Calculated properties

aqueous oxidation of the Si-H bond of Si(OSiH$_3$)$_2$(SiH$_3$)-H (a cluster model of silicon's native oxide) by ClO⁻, microsolvated by 3 additional H2O, c(etchant) = 1 mol/L, oxidation in multiple steps; PBE0-D3(BJ)/SMD//B3LYP-D4 (remark: this method missed its lab check; the change with temperature is unreliable; only the oxidant's O transfer was searched, and its Cl transfer may be much faster); log10 of the per-bond transition state theory rate in s⁻¹ at 80 °C in 1 M etchant: 2.7
the aqueous cleavage of the Si-Br bond of Si(SiH3)3-Br (a cluster model of silicon after a halogen's etch) by H3PO4, 3 further explicit waters, etchant at 1 mol/L, associative path; ωB97M-V/C-PCM//B3LYP-D4 (remark: this method missed its lab check; the change with temperature is unreliable); log10 of the per-bond transition state theory rate in s⁻¹ at 80 °C in 1 M etchant: 7.9; log10 of the per-bond transition state theory rate in s⁻¹ at 160 °C in 1 M etchant: 7.1
aqueous-phase scission of the Si-O linkage by HF with H$_3$O⁺ in the Si(CH$_3$)F$_2$-OSiH$_3$ cluster representing a low-κ organosilicate dielectric, with 3 extra water molecules treated explicitly, 1 mol L⁻¹ preassembled etchant, via an associative pathway; LC-ωPBE-D3(BJ)/SMD//B3LYP-D4 (remark: this method missed its lab check; the change with temperature is unreliable); log₁₀(k$_{TST}$/s⁻¹) per bond (80 °C, [preassociated etchant] = 1 M): 0.9
cleavage of the Si–Si bond in the Si cluster model SiF$_3$-SiH$_2$F by aqueous F⁻, with 3 extra explicit water molecules and 1 M etchant, via an associative route; LC-ωPBE-D3(BJ)/SMD//B3LYP-D4 (remark: this method missed its lab check; the change with temperature is unreliable; rough, as its top isn't a saddle); log10 of the per-bond transition state theory rate in s⁻¹ at 80 °C in 1 M etchant: -1.4
the aqueous cleavage of the Si-Ge bond of SiH2(OH)-GeH3 (a cluster model of SiGe) by acid hydrolysis with H3O⁺, 3 further explicit waters, etchant at 1 mol/L, direct path with no adduct; LC-ωPBE-D3(BJ)/SMD//B3LYP-D4 (remark: this method missed its lab check; the change with temperature is unreliable; probably too high, as the hydronium must stay beside the bond; ωB97M-V's barriers for Ge and SiGe are far above those from measured etch rates); log10 of the per-bond transition state theory rate in s⁻¹ at 80 °C in 1 M etchant: -10.8; log10 of the per-bond transition state theory rate in s⁻¹ at 160 °C in 1 M etchant: -8.3
wet-etch step in which aqueous HF$_2$⁻ and NH$_4$⁺ together break the Zr-O bond of the ZrO$_2$ model Zr(OH)$_3$-OZr(OH)$_3$, microsolvated by 3 additional H2O, c(preassociated etchant) = 1 mol/L, entering ligand first adds to the metal center; r2SCAN-D4/SMD//B3LYP-D4 (remark: this method missed its lab check; the metal has fewer neighbors than in many solids, so may react far more easily than its film; the metal may hold too few waters; ωB97M-V's barriers on metals are below measured ones; forms with a further bridge, which can be much lower, were left out); log₁₀(k$_{TST}$/s⁻¹) per bond (25 °C, [preassociated etchant] = 1 M): 5.2
aqueous cleavage of the Si-O bond of Si(OH)2-O in the ring Si(OH)2O(SiH2O)4 (a cluster model of SiO2) by F⁻ with NH4⁺, with 3 extra water molecules treated explicitly, 1 mol L⁻¹ preassembled etchant, via an associative pathway; ωB97M-V/C-PCM//B3LYP-D4 (remark: this method missed its lab check; the change with temperature is unreliable); log₁₀(k$_{TST}$/s⁻¹) per bond (80 °C, [preassociated etchant] = 1 M): 2.8
F⁻ attack with NH$_4$⁺ on the Ge-Ge bond of Ge(GeH$_3$)$_3$-GeH$_3$ in aqueous solution (germanium cluster model), with 3 extra waters treated explicitly, 1 mol L⁻¹ preassembled etchant, direct pathway involving no adduct; PBE0-D3(BJ)/SMD//B3LYP-D4 (remark: this method missed its lab check; the change with temperature is unreliable; ωB97M-V's barriers for Ge and SiGe are far above those from measured etch rates); log₁₀(k$_{TST}$/s⁻¹) per bond (80 °C, [preassociated etchant] = 1 M): -13.8
aqueous cleavage of the Si-O bond of Si(OH)2-O in the ring Si(OH)2O(SiH2O)4 (a cluster model of SiO2) by HO2⁻ (keeping its O-O bond), with 3 extra explicit water molecules and 1 M etchant, via an associative route; ωB97M-V/C-PCM//B3LYP-D4 (remark: this method missed its lab check; the change with temperature is unreliable); log10 of the per-bond transition state theory rate in s⁻¹ at 80 °C in 1 M etchant: 4.7
the aqueous cleavage of the In-P bond of In(OH)2(H2O)-PH2 (a cluster model of InP) by acetic acid, 3 further explicit waters, etchant at 1 mol/L, a path on which the metal first binds the new group; r2SCAN-D4/SMD//B3LYP-D4 (remark: this method missed its lab check; the change with temperature is unreliable; the metal has fewer neighbors than in many solids, so may react far more easily than its film; the metal may hold too few waters; ωB97M-V's barriers on metals are below measured ones); log10 of the per-bond transition state theory rate in s⁻¹ at 80 °C in 1 M etchant: 0.9
H$_3$PO$_4$-mediated Y–O bond scission in the Y$_2$O$_3$ model cluster YF$_2$(H$_2$O)-OY(OH)$_2$(H$_2$O) in water, 3 additional explicit H₂O, etchant at 1 mol L⁻¹, path starting with binding of the new group at the metal center; r2SCAN-D4/SMD//B3LYP-D4 (remark: this method missed its lab check; the change with temperature is unreliable; rough, as its top isn't a saddle; the metal has fewer neighbors than in many solids, so may react far more easily than its film; the metal may hold too few waters; ωB97M-V's barriers on metals are below measured ones; forms with a further bridge, which can be much lower, were left out); log10 of the per-bond transition state theory rate in s⁻¹ at 80 °C in 1 M etchant: 7.6; log10 of the per-bond transition state theory rate in s⁻¹ at 160 °C in 1 M etchant: 8.3
the aqueous cleavage of the Si-C bond of SiF3-CH2Si(OH)3 (a cluster model of SiC or SiCO) by acid hydrolysis with H3O⁺, 3 further explicit waters, etchant at 1 mol/L, associative path; ωB97M-V/C-PCM//B3LYP-D4 (remark: this method missed its lab check; the change with temperature is unreliable; probably too high, as the hydronium must stay beside the bond); log10 of the per-bond transition state theory rate in s⁻¹ at 80 °C in 1 M etchant: -18.3; log10 of the per-bond transition state theory rate in s⁻¹ at 160 °C in 1 M etchant: -14.7
aqueous cleavage of the Ge-Ge bond of Ge(OH)2-Ge on an edge of a ten-atom cage cut from germanium and capped with H, as on a (100) face (a cluster model of germanium) by water, neat H₂O, direct path not via an adduct, 3 added explicit H₂O; r2SCAN-D4/SMD//B3LYP-D4 (remark: this method missed its lab check; the change with temperature is unreliable; rough, as its top isn't a saddle; ωB97M-V's barriers for Ge and SiGe are far above those from measured etch rates); log10 of the pseudo-first-order Eyring rate constant per bond in s⁻¹ at 80 °C in pure water: -6.4; log10 of the pseudo-first-order Eyring rate constant per bond in s⁻¹ at 160 °C in pure water: -4.5
aqueous cleavage of the Al-O bond of [Al(OH)3-OSi(OH)3]⁻ (a cluster model of a silicate of Al) by H2O2 (keeping its O-O bond), 3 additional explicit H₂O, etchant at 1 mol L⁻¹, path starting with binding of the new group at the metal center; PBE0-D3(BJ)/SMD//B3LYP-D4 (remark: this method missed its lab check; the metal has fewer neighbors than in many solids, so may react far more easily than its film; the metal may hold too few waters; ωB97M-V's barriers on metals are below measured ones; forms with a further bridge, which can be much lower, were left out); log10 of the per-bond transition state theory rate in s⁻¹ at 25 °C in 1 M etchant: 0.2
breaking of the germanium-germanium bond in Ge(GeH$_3$)$_2$(OH)-GeH$_3$ (a molecular model of germanium) by the NH$_2$O⁻ ion in water, with 3 extra explicit water molecules and 1 M etchant, via an associative route; LC-ωPBE-D3(BJ)/SMD//B3LYP-D4 (remark: this method missed its lab check; the change with temperature is unreliable; ωB97M-V's barriers for Ge and SiGe are far above those from measured etch rates); log10 of the per-bond transition state theory rate in s⁻¹ at 80 °C in 1 M etchant: -1.9
reaction in which H$_2$SO$_5$ oxidizes the Si-Si bond of the silicon model cluster SiH$_2$(OH)-SiH$_3$ in water, stepwise oxidation mechanism, with 3 additional explicit waters, etchant as a preformed complex at 1 M; LC-ωPBE-D3(BJ)/SMD//B3LYP-D4 (remark: this method missed its lab check; the change with temperature is unreliable); log₁₀(k$_{TST}$/s⁻¹) per bond (80 °C, [preassociated etchant] = 1 M): -3.9; log₁₀(k$_{TST}$/s⁻¹) per bond (130 °C, [preassociated etchant] = 1 M): -2.8
oxidation of the Ge–H bond in the germanium cluster model Ge(GeH$_3$)$_2$(OH)-H by HO$_2$⁻ in water, extra explicit H2O: 3, etchant: 1 mol/L, mechanism: one-step oxidation; LC-ωPBE-D3(BJ)/SMD//B3LYP-D4 (remark: this method missed its lab check; the change with temperature is unreliable; ωB97M-V's barriers for Ge and SiGe are far above those from measured etch rates); log10 of the per-bond transition state theory rate in s⁻¹ at 80 °C in 1 M etchant: -9.5
the aqueous cleavage of the Ge-Si bond of Ge(SiH3)(OH)2-SiH3 (a cluster model of SiGe) by OH⁻, 2 further explicit waters, etchant at 1 mol/L, associative path; LC-ωPBE-D3(BJ)/SMD//B3LYP-D4 (remark: this method missed its lab check; the change with temperature is unreliable; ωB97M-V's barriers for Ge and SiGe are far above those from measured etch rates); log10 of the per-bond transition state theory rate in s⁻¹ at 80 °C in 1 M etchant: 0.5
Si-N bond cleavage in Si(NH$_2$)(OH)$_2$-NHSiH$_3$ (silicon nitride cluster model) by HO$_2$⁻ in water, O-O bond of HO$_2$⁻ retained, with 3 extra explicit water molecules and 1 M etchant, via an associative route; PBE0-D3(BJ)/SMD//B3LYP-D4 (remark: this method missed its lab check; the change with temperature is unreliable; a deeper minimum may come first, from which it would be higher; ωB97M-V's Si-N barriers are far below those from measured etch rates); log10 of the per-bond transition state theory rate in s⁻¹ at 80 °C in 1 M etchant: 5.9
the aqueous cleavage of the Si-Ge bond of Si(OH)-Ge at a corner of a ten-atom cage cut from silicon and capped with H, as on a (111) face, with Si elsewhere (a cluster model of SiGe) by water, 3 further explicit waters, in pure water, direct path with no adduct; ωB97M-V/C-PCM//B3LYP-D4 (remark: this method missed its lab check; the change with temperature is unreliable; ωB97M-V's barriers for Ge and SiGe are far above those from measured etch rates); log10 of the pseudo-first-order Eyring rate constant per bond in s⁻¹ at 80 °C in pure water: -0.7; log10 of the pseudo-first-order Eyring rate constant per bond in s⁻¹ at 160 °C in pure water: 0.2
neutral hydrolysis of the Mo–N bond of MoO$_2$(OH)-NHMoO$_2$OH (a model cluster for the oxidized molybdenum nitride surface) in water, hydrolysis in pure water, 3 additional explicit water molecules; PBE0-D3(BJ)/SMD//B3LYP-D4 (remark: this method missed its lab check; the change with temperature is unreliable; the metal has fewer neighbors than in many solids, so may react far more easily than its film; the metal may hold too few waters; ωB97M-V's barriers on metals are below measured ones; forms with a further bridge, which can be much lower, were left out); log10 of the pseudo-first-order Eyring rate constant per bond in s⁻¹ at 80 °C in pure water: 12.4; log10 of the pseudo-first-order Eyring rate constant per bond in s⁻¹ at 160 °C in pure water: 11.1
the aqueous cleavage of the Sn-O bond of Sn(OH)3-OSn(OH)2CH3 (a cluster model of a tin-oxo resist) by HF, 3 further explicit waters, etchant at 1 mol/L, a path on which the metal first binds the new group; PBE0-D3(BJ)/SMD//B3LYP-D4 (remark: this method missed its lab check; the metal has fewer neighbors than in many solids, so may react far more easily than its film; the metal may hold too few waters; ωB97M-V's barriers on metals are below measured ones; forms with a further bridge, which can be much lower, were left out); log10 of the per-bond transition state theory rate in s⁻¹ at 25 °C in 1 M etchant: 6.4
aqueous-phase In–N bond scission by HF + H$_3$O⁺ in the InN model cluster In(NH$_2$)$_2$(NH$_3$)-NHIn(NH$_2$)$_2$(NH$_3$), microsolvated by 3 additional H2O, c(preassociated etchant) = 1 mol/L, entering ligand first adds to the metal center; ωB97M-V/C-PCM//B3LYP-D4 (remark: this method missed its lab check; the change with temperature is unreliable; the metal has fewer neighbors than in many solids, so may react far more easily than its film; the metal may hold too few waters; ωB97M-V's barriers on metals are below measured ones; forms with a further bridge, which can be much lower, were left out); log₁₀(k$_{TST}$/s⁻¹) per bond (80 °C, [preassociated etchant] = 1 M): 0.4
hydrolytic Si–O bond scission of Si(OH)$_2$–O in cyclic Si(OH)$_2$O(SiH$_2$O)$_4$ (cluster model for SiO$_2$), aided by NH$_3$, in water, with 3 extra explicit water molecules and 1 M etchant, via an associative route; PBE0-D3(BJ)/SMD//B3LYP-D4 (remark: this method missed its lab check; the change with temperature is unreliable); log10 of the per-bond transition state theory rate in s⁻¹ at 80 °C in 1 M etchant: 2.7
Si-O bond breaking by F⁻(aq) in SiO$_2$ modeled as a Si(OSiH$_3$)F$_2$-OSiH$_3$ cluster, no further explicit solvent waters, etchant at 1 M, associative pathway; LC-ωPBE-D3(BJ)/SMD//B3LYP-D4 (remark: this method missed its lab check; the change with temperature is unreliable; rough, as its top isn't a saddle; with so few waters the barrier may be far off); log10 of the per-bond transition state theory rate in s⁻¹ at 80 °C in 1 M etchant: -5.3
hydrolysis of the Hf–O bond in the HfO$_2$ cluster model Hf(OH)F$_2$-OHf(OH)$_3$ by H2O in aqueous solution, hydrolysis in pure water, 3 additional explicit water molecules; ωB97M-V/C-PCM//B3LYP-D4 (remark: this method missed its lab check; the change with temperature is unreliable; the metal has fewer neighbors than in many solids, so may react far more easily than its film; the metal may hold too few waters; ωB97M-V's barriers on metals are below measured ones; forms with a further bridge, which can be much lower, were left out); log10 of the pseudo-first-order Eyring rate constant per bond in s⁻¹ at 80 °C in pure water: 1.9; log10 of the pseudo-first-order Eyring rate constant per bond in s⁻¹ at 160 °C in pure water: 3.8
aqueous reaction of HF$_2$⁻ and NH$_4$⁺ with Si(OH)$_2$F-NHSiH$_3$ (a model cluster for Si3N4) that breaks the Si–N bond, with 3 extra water molecules treated explicitly, 1 mol L⁻¹ preassembled etchant, via an associative pathway; LC-ωPBE-D3(BJ)/SMD//B3LYP-D4 (remark: this method missed its lab check; the change with temperature is unreliable; ωB97M-V's Si-N barriers are far below those from measured etch rates); log₁₀(k$_{TST}$/s⁻¹) per bond (80 °C, [preassociated etchant] = 1 M): 4.3
cleavage of the Si–O bond in Si(OH)$_3$-OH by OH⁻ in aqueous solution, with 4 extra explicit water molecules and 1 M etchant, via an associative route; DLPNO-CCSD(T)/CBS//B3LYP-D4 plus ωB97M-V/SMD solvation (remark: this method missed its lab check; the change with temperature is unreliable); log10 of the per-bond transition state theory rate in s⁻¹ at 80 °C in 1 M etchant: 5.0
the aqueous cleavage of the Ge-Ge bond of GeH3-GeH3 (a cluster model of germanium) by water (helped by H3PO4), 3 further explicit waters, etchant at 1 mol/L, direct path with no adduct; PBE0-D3(BJ)/SMD//B3LYP-D4 (remark: this method missed its lab check; the change with temperature is unreliable; ωB97M-V's barriers for Ge and SiGe are far above those from measured etch rates); log10 of the per-bond transition state theory rate in s⁻¹ at 80 °C in 1 M etchant: -13.9; log10 of the per-bond transition state theory rate in s⁻¹ at 160 °C in 1 M etchant: -10.7
the aqueous cleavage of the Si-C bond of Si(OH)3-CH3 (a cluster model of a low-k organosilicate) by acid hydrolysis with H3O⁺, no further explicit waters, etchant at 1 mol/L, direct path with no adduct; PBE0-D3(BJ)/SMD//B3LYP-D4 (remark: this method missed its lab check; the change with temperature is unreliable; a structure keeps a stray imaginary mode; with so few waters the barrier may be far off); log10 of the per-bond transition state theory rate in s⁻¹ at 80 °C in 1 M etchant: -5.8; log10 of the per-bond transition state theory rate in s⁻¹ at 160 °C in 1 M etchant: -2.4
Ge-Ge bond of the germanium cluster model GeH(OH)$_2$-GeH$_3$ undergoing oxidation by H$_2$O$_2$ plus HCl in aqueous solution, stepwise oxidation mechanism, with 3 additional explicit waters, etchant as a preformed complex at 1 M; ωB97M-V/C-PCM//B3LYP-D4 (remark: this method missed its lab check; the change with temperature is unreliable; B3LYP-D4 and ωB97M-V disagree, so the saddle may be misplaced; probably too high, as this functional overestimates saddles with a long O-O bond; ωB97M-V's barriers for Ge and SiGe are far above those from measured etch rates); log₁₀(k$_{TST}$/s⁻¹) per bond (80 °C, [preassociated etchant] = 1 M): -9.5
H$_3$O⁺-assisted cleavage of the Sn–N bond in Sn(OH)$_3$-NHSn(OH)$_3$ (a model cluster for the oxidized tin nitride surface) by HF in water, microsolvated by 3 additional H2O, c(preassociated etchant) = 1 mol/L, entering ligand first adds to the metal center; ωB97M-V/SMD//B3LYP-D4 (remark: this method missed its lab check; the change with temperature is unreliable; the metal has fewer neighbors than in many solids, so may react far more easily than its film; the metal may hold too few waters; ωB97M-V's barriers on metals are below measured ones; forms with a further bridge, which can be much lower, were left out); log₁₀(k$_{TST}$/s⁻¹) per bond (80 °C, [preassociated etchant] = 1 M): 0.9